formula & symmetry & case & functional & remark & result & experiment \\
\hline
antipolar Pbca-HfO2 with 3.12% of the host cations replaced by strontium and 1.56% of the oxygen sites left vacant to compensate & - & ε_xx = ε_yy = +1% referred to the polar phase's (001) plane, this phase's own lowest-energy orientation, one SQS realization, Hf31SrO63 & r2SCAN+rVV10 & - & average Bader charge of Sr 1.60 e; average Bader charge of Hf 2.73 e; average Bader charge of O -1.37 e & - \\
scandium trialuminide (Al3Sc) & Pm-3m & free-standing (110) nanofilm (thickness 0.72 nm), 5 atomic layers, Al-terminated on both sides, T = 300 K, transport along [1-10] & PBEsol on rescaled r2SCAN geometries & not checked against measurements & ballistic conductance per unit width at E − E_F = -0.2 eV 5.01 G₀/nm; ballistic conductance per unit width at E − E_F = -0.1 eV 5.91 G₀/nm; ballistic conductance per unit width at E − E_F = +0.1 eV 6.27 G₀/nm; ballistic conductance per unit width at E − E_F = +0.2 eV 6.13 G₀/nm & - \\
gas-phase dissociation Mo(CO)(PMe3)⁻ → Mo(PMe3)⁻ + CO & - & - & ωB97M-V//ωB97X-D3(BJ) & not checked against measurements; far from the other functionals; a ground state's spin is unsure; spin-contaminated & reaction energy for dissociation at 0 K 1.74 eV & - \\
InGaZnO4 & P2/m & N on O's site, Ga and Zn ordered in rows, charge -1, Cs symmetry, local vibrational mode: the 2nd highest of 2 & PBEsol at r2SCAN's lattice & its lab check passed, but had no case like this; may lie within the host's longitudinal optical band & vibrational frequency in the harmonic approximation 683 1/cm & - \\
clean (111) surface of copper & - & bis(cyclopentadienyl)dihydridomolybdenum adsorbed, 0.88 nm² of surface per supercell & transition-state theory on r2SCAN+rVV10 & - & Arrhenius E_a for molecular desorption at 250 °C 1.39 eV; log10 of the desorption prefactor of the molecularly adsorbed species in s⁻¹ at 250 °C 17.2; lg(k_des/s⁻¹), molecular desorption, T = 150 °C 0.7; lg(k_des/s⁻¹), molecular desorption, T = 250 °C 3.8; lg(k_des/s⁻¹), molecular desorption, T = 350 °C 6.0; lg(k_des/s⁻¹), molecular desorption, T = 450 °C 7.5 & - \\
fluorine-passivated germanium (111) surface & - & reaction H2(g) + F* → H* + HF(g) (exchange with a surface group; the two bonds swap partners) at a surface Ge atom, slab model with a 1.25 nm² lateral cell & HSE06-D3(BJ)//r2SCAN+rVV10 with a ωB97M-V cluster correction & not checked against measurements; a state may be no true minimum & E_a,rev (from adsorbed products) 1.92 eV & - \\
clean (110) surface of molybdenum & - & reaction Hacac → acac* + H* (by O-H scission; Hacac = acetylacetone (enol)), at a gas pressure of 10 Pa, in a 1.12 nm² simulation cell & transition-state theory on optB88-vdW//r2SCAN+rVV10 & r2SCAN+rVV10 missed its lab check on sticking probabilities; with estimated vibrations & log10 k_fwd (k_fwd in s⁻¹, adsorbed reactant) at 250 °C 8.8 & - \\
monoclinic hafnium oxide & - & phosphorus-on-hafnium substitution (P_Hf), charge 0, spin 1/2, about C1 symmetry, nucleus: O with 3 Hf at 2.09 to 2.16 Å, 2.65 Å from the atom with the most spin & DD-PBE0 on HSE06 geometries & this charge is never the stable one & ¹⁷O Fermi contact term -15.8 MHz; ¹⁷O anisotropic hfi parameter (A∥ − a)/2 -6.57 MHz; ¹⁷O quadrupole coupling constant 0.84 MHz; integrated spin magnetization in the atom's Voronoi volume 0.044 electrons & - \\
the gas-phase dissociation InMe(NH2)2 → In(NH2)2 + CH3 & - & - & PBE0-D3(BJ)//ωB97X-D3(BJ) & not checked against measurements & bond dissociation energy (BDE) at 0 K 2.62 eV & - \\
pseudomorphic Mo/Ir(100) & - & - & RPBE & the same calculation in r2SCAN+rVV10 missed its lab check on wetting & formation energy per atom of monolayer 1 relative to the unstrained bulk metal (negative = wetting) 0.04 eV; incremental formation energy per atom of layer 2 vs. unstrained bulk metal 0.04 eV; incremental formation energy per atom of layer 3 vs. unstrained bulk metal 0.40 eV; areal energy cost of depositing the first monolayer from the bulk metal (negative if favorable) 0.08 J m-2; −E_ads per atom for the first monolayer, relative to free atoms (positive = bound) 5.61 eV; energy of the substrate-capped first monolayer relative to the uncapped overlayer, per film atom -0.89 eV & - \\
rutile TiO2 with 2 N for O and 1 O vacancy in 8 formula units & - & lowest arrangement found, stress-free, space group Imm2, the ideal rutile cell's axes a ≤ b, single domain at 0 K and fixed strain & PBEsol & the same calculation in r2SCAN+rVV10 missed its lab check; undoped rutile TiO2 comes out much too soft & minimum eigenvalue of the total (electronic + ionic) dielectric tensor 56.8; middle eigenvalue of the static dielectric tensor 72.3; highest principal value of the static permittivity tensor 105 & - \\
the gas-phase reaction Mo(NMe2)4 → MoH(NMe2)3 + MeN=CH2 & - & - & transition-state theory on ωB97M-V//PBE0-D3(BJ) & not checked against measurements; the saddle lies below the separated products; unsure, as CCSD(T) disagrees; a ground state's spin is unsure; the products need a change of spin & lg(k∞/s⁻¹) at T = 200 °C -1.4; lg(k∞/s⁻¹) at T = 300 °C 1.2; lg(k∞/s⁻¹) at T = 400 °C 3.1 & - \\
isolated neutral Li–Se diatomic system & - & lowest-lying state found, measured from the free-atom dissociation limit & scalar-relativistic CCSD(T) & not checked against measurements & E_int at R = 0.8 Å 52.66 eV; E_int at R = 0.9 Å 34.42 eV; E_int at R = 1 Å 23.29 eV; E_int at R = 1.1 Å 15.80 eV; E_int at R = 1.2 Å 10.40 eV; E_int at R = 1.3 Å 6.473 eV & - \\
amorphous indium zinc oxide with an atomic In:Zn ratio of 1:3 & - & O atom (bonded to 2 In and 1 Zn; 3.27 Å from the defect) at interstitial H (charge -1; as a hydroxyl; nearest metals Zn at 2.2 Å, In at 2.4 Å, Zn at 2.5 Å, In at 2.6 Å and Zn at 2.6 Å) & r²SCAN & such values missed their lab check; a learned potential made the glass; it may ionize in a larger cell; metals trap two of the electrons, and in HSE06 such forms are almost never as stable as charge +1; includes a lasting rearrangement of the glass & ¹⁷O NMR quadrupolar coupling parameter C_Q 5.24 MHz; quadrupole asymmetry parameter η 0.09 & - \\
4H-silicon carbide & - & lanthanum-on-silicon substitution (La_Si), Wyckoff 2a site, 4-fold coordinated by C, mean neighbour distance 1.88 Å & HSE06 & - & nearest-neighbor La-C distance (charge state +2) 2.28 Å; Δr(La) from the lattice site, q = +2 0.12 Å; nearest-neighbor La-C distance (charge state +1) 2.29 Å; Δr(La) from the lattice site, q = +1 0.19 Å; nearest-neighbor La-C distance (charge state 0) 2.29 Å; Δr(La) from the lattice site, q = 0 0.21 Å & - \\
wurtzite zinc oxide & P6_3mc & pair made of a copper-on-zinc substitution and a fluorine-on-oxygen substitution (Cu_Zn–F_O), ground-state structure at each charge state q & DD-r2SCAN & not checked against measurements & relaxation volume for q = +1, E_F at the VBM 5.3 Å3; V_rel (q = +1, E_F = CBM) 7.7 Å3; formation energy shift per percent of tensile biaxial (001) strain, q = +1, at E_F = E_V -105 meV/%; strain sensitivity of the defect formation energy under [100] uniaxial tensile stress, signed minimum over orientations (q = +1, Fermi level at VBM) -41 meV/%; formation energy change per unit tensile strain under [100] uniaxial stress, highest value over orientations, q = +1, E_F at the valence band maximum -23 meV/% & - \\
diamond cubic silicon & Fd-3m & cobalt at an interstitial site (Co_i), ground-state structure at each charge state q & HSE06 & the spin is unsure; a charge isn't stable at this strain & formation energy relative to the unstrained crystal at -1.5% hydrostatic volume strain, defect charge 0 56 meV; formation energy at -2% (001) biaxial strain relative to the unstrained crystal, q = 0 88 meV; formation energy at +2% (001) biaxial strain relative to the unstrained crystal, q = 0 -91 meV; formation energy change ΔE_form of the defect in charge state 0 (uniaxial stress ∥ [110], -1% strain) 22 meV; formation energy change ΔE_form of the defect in charge state 0 (uniaxial stress ∥ [110], +1% strain) -20 meV & - \\
gas-phase abstraction CuCl + H → Cu + HCl & - & - & transition-state theory with Eckart tunneling on PW6B95-D3(BJ)//ωB97X-D3(BJ) & not checked against measurements; in ωB97M-V at 300 °C it's limited by collisions, so only an upper bound; overstated, as the saddle lies below the reactants & log10 of the high-pressure-limit rate constant (cm³ molecule⁻¹ s⁻¹) at 100 °C -8.7; log10 of the high-pressure-limit rate constant (cm³ molecule⁻¹ s⁻¹) at 200 °C -8.6; log10 of the high-pressure-limit rate constant (cm³ molecule⁻¹ s⁻¹) at 300 °C -8.6; log10 of the high-pressure-limit rate constant (cm³ molecule⁻¹ s⁻¹) at 400 °C -8.5 & - \\
MoO2⁺ + O dissociation pathway of isolated MoO3⁺ & - & - & ωB97M-V//ωB97X-D3(BJ) & not checked against measurements & reaction energy for dissociation at 0 K 3.33 eV & - \\
bare NiAl(110) & - & C atom (bonded to 2 H and C, and to Ni of the surface; one of 2 alike) of intact adsorbed C2H4, coverage 1.08 per nm² & r2SCAN+rVV10 & - & shortest C-H bond distance 1.08 Å; maximum bond distance r_max(C–H) 1.09 Å; interatomic distance between bonded C atoms 1.42 Å; adsorbate–surface C–Ni bond length 2.07 Å; height relative to the topmost heavy atom of the surface before adsorption 2.1 Å & - \\
β-silicon nitride & - & pair made of the silicon vacancy and oxygen at an interstitial site (V_Si–O_i), spin-1/2 center with charge +3 and roughly C1 symmetry & PBEsol on HSE06 geometries & - & spin population summed over all N atoms 0.87 electrons; spin population summed over all O atoms 0.06 electrons; spin population summed over all Si atoms 0.06 electrons & - \\
Pb & Fm-3m & (332) surface, unreconstructed, vicinal to (111) & LDA on rescaled PBEsol geometries & not checked against measurements & vacuum work function 4.04 eV & Pb (fcc, Fm-3m): work function 4.25 eV (photoelectric emission) \\
the aqueous equilibrium [La(H2O)9]³⁺ + C6H4O2²⁻ ⇌ [La(C6H4O2)(H2O)7]⁺ + 2 H2O & - & ligand, in any protonation state: catecholate & ωB97M-V/C-PCM//B3LYP-D4 with no outer waters & the same calculation in ωB97M-V/SMD missed its lab check & base-10 logarithm of the binding constant K at 25 °C 34.3 & - \\
the reaction H2O* + O* → 2 OH* on Co/Si-terminated CoSi2(110) & - & - & harmonic transition-state theory on RPBE//rev-vdW-DF2 & - & log10 of the forward rate constant in site⁻¹ s⁻¹ at 200 °C and unit coverages 8.8; log10 of the forward rate constant in site⁻¹ s⁻¹ at 300 °C and unit coverages 9.2; log10 of the forward rate constant in site⁻¹ s⁻¹ at 400 °C and unit coverages 9.5; log10 k_b (s⁻¹ per site, unit coverages) at 300 °C 9.5 & - \\